CsFeMoO5 (Cmcm, No. 63)
functional: r²SCAN
magnetic moment: 0.00 Bohr magnetons per atom

YW4B (Pmmn, No. 59)
functional: r²SCAN
enthalpy of formation: -0.12 eV per atom

Bi2SiSe5 (C2/m, No. 12)
functional: r2SCAN+rVV10
density: 6.28 g cm⁻³
E_hull (compound itself excluded from the hull): 147 meV/atom
E_coh: 3.24 eV per atom

Fe2CoNi (P4/mmm)
functional: r²SCAN
maximum local magnetic moment: 3.11 μ_B
saturation magnetization: 2.21 T
spin polarization ratio at the Fermi energy (absolute value): 75 %
energy of the lowest non-ferromagnetic order relative to the ferromagnetic state: 45 meV per magnetic atom

BiInWSe5 (C2/m, No. 12)
functional: r2SCAN+rVV10
enthalpy of formation: -0.22 eV per atom

Cr2SnO5 (R-3m, No. 166)
functional: r2SCAN+U+rVV10
magnetic moment: 0.00 Bohr magnetons per atom

LaYNiS5 (Pmc2_1, No. 26)
functional: r2SCAN+rVV10
volume per atom: 19.6 Å³/atom

Y2Mg3P4 (P2/m, No. 10)
functional: r2SCAN+rVV10
density: 3.28 g cm⁻³
E_hull (compound itself excluded from the hull): 56 meV/atom
E_coh: 4.38 eV per atom

Cu2P2O7 (Cmcm, No. 63)
functional: r2SCAN+rVV10
enthalpy of formation: -1.79 eV per atom

BaSr2Tc2O7 (I4/mmm, No. 139)
functional: HSE06
enthalpy of formation: -2.38 eV per atom

KBa2SrCrTiRu2O12 (Cmme, No. 67)
functional: HSE06
calculated minimum direct band gap: 1.87 eV

AlVSeS3 (P1, No. 1)
functional: r2SCAN+rVV10
calculated minimum direct band gap: 0.12 eV

rhodochrosite (MnCO3)
functional: r2SCAN+U
modulus of rigidity: 47 GPa
modulus of elasticity: 124 GPa

Sr5O4 (R-3m, No. 166)
functional: r²SCAN
magnetic moment: 0.00 Bohr magnetons per atom

PtTiSF6 (P21)
functional: r2SCAN+U+rVV10
enthalpy of formation: -2.37 eV per atom

HfV6Rh (P1, No. 1)
functional: r²SCAN
magnetic moment: 0.01 Bohr magnetons per atom

LaCr3As3 (P2_1/m, No. 11)
functional: r2SCAN+rVV10
maximum local magnetic moment: 3.11 μ_B
saturation magnetization: 0.00 T
spin polarization ratio at the Fermi energy (absolute value): 0.00 %

Fe3TcO6 (R32, No. 155)
functional: r2SCAN+U
magnetic moment: 0.00 Bohr magnetons per atom

CrS (P2_1/c, No. 14)
functional: r²SCAN
magnetic moment: 0.00 Bohr magnetons per atom

Fe2Ga2Ge3 (Pnma, No. 62)
functional: r²SCAN
maximum local magnetic moment: 1.89 μ_B
saturation magnetization: 0.00 T
spin polarization ratio at the Fermi energy (absolute value): 0.00 %
energy of the lowest non-ferromagnetic order relative to the ferromagnetic state: -81 meV per magnetic atom

Li2Co(PO4)F (Pnma, No. 62)
functional: r2SCAN+U
calculated bandgap energy: 3.62 eV

LaNbO3 (P-1, No. 2)
functional: r²SCAN
calculated bandgap energy: 0.33 eV

MgMn2ZnGe2 (P4mm)
functional: r²SCAN
volume per atom: 16.6 Å³/atom

Li2MnAlH6 (Fm-3m)
functional: r²SCAN
magnetic moment: 0.00 Bohr magnetons per atom